Calculated properties

[r2SCAN] a-InGaZnO4 at a low density of 5.53 g/cm³, O atom (bonded to 1 In and 2 Zn; 2.43 Å from the defect) at interstitial H (charge -1; as a hydroxyl; nearest metals Zn at 2.5 Å, Zn at 2.5 Å, Zn at 2.7 Å, Zn at 3.2 Å and Zn at 3.6 Å) (remark: not checked against measurements; a learned potential made the glass; it may ionize in a larger cell; metals trap two of the electrons, and in HSE06 such forms are almost never as stable as charge +1; includes a lasting rearrangement of the glass; without the cell's charged background, about 0.2 eV higher per unit of positive charge; with the core hole its sign may differ): initial-state O 1s binding-energy shift (relative to its element's mean in the defect-free film) = -0.42 eV, initial-state O 1s binding-energy shift (relative to the same atom without the defect) = -0.28 eV